Computed values

- Li<sub>9</sub>BiSb<sub>2</sub> (Immm), (001) facet, thickness t = 6.9 Å: TASK ionisation energy 3.98 eV
- SnO<sub>2</sub> (Pnma), (001) facet, thickness t = 5.6 Å: DFT (r2SCAN) ionisation energy 8.19 eV [lab value: SnO2 (P42/mnm): ionisation energy 8.6 eV]
- RbNa2AuO2 (Pnnm), (010) surface, 10.1 Å film: hybrid DFT (HSE06) ionisation energy 3.18 eV
- Ca2GeS4 (Fddd), (001) surface, 11.3 Å film: HISS+SOC ionisation energy 7.20 eV
- AgGaOS (P2<sub>1</sub>/c), (001) facet, thickness t = 14.6 Å: HISS ionisation energy 7.14 eV
- NbVO<sub>5</sub> (P4/nmm), (100) facet, thickness t = 10.2 Å: DFT (PBEsol) ionisation energy 7.29 eV
- SrZnO<sub>2</sub> (R-3m), (11-20) facet, thickness t = 7.6 Å: DFT (PBEsol) ionisation energy 4.69 eV
- YZnAsO (R-3m), (11-20) facet, thickness t = 9.8 Å: DFT (r2SCAN) ionisation energy 4.16 eV
- Cs<sub>2</sub>PdH<sub>2</sub> (Pnnm), (001) facet, thickness t = 10.8 Å: HISS+SOC ionisation energy 3.30 eV
- YS2 (P21/c), (001) surface, 11.6 Å film: TM ionisation energy 5.36 eV
- Hf<sub>2</sub>ZrTiS<sub>8</sub> (Pm), atomically thin sheet, 1-layer slab: HSE06+D3 ionisation energy 6.84 eV
- Ga<sub>4</sub>AlAs<sub>5</sub> (Cm), (010) facet, thickness t = 4.0 Å: HSE06@PBE ionisation energy 5.72 eV
- RbNiInCl6 (P312), (11-20) surface, 9.5 Å film: DFT (PBEsol) ionisation energy 6.25 eV
- GeP (R3m), atomically thin sheet, 4L: PBEsol+D3 (remark: doubtful) ionisation energy 4.81 eV
- CsLiI2 (Immm), (100) surface, 11.7 Å film: MGGAC ionisation energy 6.00 eV
- Cs<sub>2</sub>CaCdI<sub>6</sub> (P-3m1), (10-10) facet, thickness t = 14.3 Å: DFT (r2SCAN) ionisation energy 5.76 eV
- YScN<sub>2</sub> (I4<sub>1</sub>/amd), (110) facet, thickness t = 13.3 Å: DFT (r2SCAN) ionisation energy 3.19 eV
- BaYAgSe<sub>3</sub> (Cmcm), (110) facet, thickness t = 8.1 Å: DFT-LDA ionisation energy 4.87 eV
- MgNiO<sub>3</sub> (R-3), (0001) facet, thickness t = 9.0 Å: DFT-LDA ionisation energy 7.87 eV
- MgTiO<sub>3</sub> (P-1), (100) facet, thickness t = 5.0 Å: hybrid DFT (HSE06) ionisation energy 6.77 eV
- Hf3PTe3 (P21/m), (010) surface, 3.8 Å film: hybrid DFT (HSE06) ionisation energy 4.34 eV
- barite (BaSO<sub>4</sub>), (001) facet, thickness t = 3.6 Å: DFT (PBEsol) ionisation energy 6.43 eV
- Pb<sub>4</sub>Se<sub>3</sub>Te (Imm2), (100) facet, thickness t = 6.2 Å: HISS+SOC ionisation energy 4.72 eV
- LiMgBN2 (I-4m2), (100) surface, 15.1 Å film: revTPSS ionisation energy 4.76 eV
- In<sub>3</sub>P<sub>2</sub>As (P6<sub>3</sub>mc), (10-10) facet, thickness t = 7.3 Å: HSEsol ionisation energy 5.46 eV
- In<sub>4</sub>Se<sub>3</sub>S, antimony substituting for selenium (Sb<sub>Se</sub>) (site 3 of 3) in a sheet, substitution level 1/12: hybrid DFT (HSE06) (remark: doubtful) ionisation energy 6.30 eV
- Ba<sub>5</sub>Sb<sub>4</sub> (Cmce), (001) facet, thickness t = 18.0 Å: DFT-LDA ionisation energy 2.05 eV
- HfSnPtS<sub>6</sub> (P312), atomically thin sheet, 1-layer slab: DFT-LDA ionisation energy 6.72 eV
- MgCdZnTe<sub>3</sub> (Cm), (010) facet, thickness t = 8.9 Å: HISS+SOC ionisation energy 6.05 eV
- CdHgS<sub>2</sub> (P3m1), (11-20) facet, thickness t = 8.3 Å: HSE12s ionisation energy 6.48 eV
- Ag<sub>2</sub>WSe<sub>4</sub> (I-42m), atomically thin sheet, 1-layer slab: hybrid DFT (HSE06) ionisation energy 5.59 eV
- HfS<sub>2</sub> (R-3m), atomically thin sheet, 3L: DFT-LDA ionisation energy 6.34 eV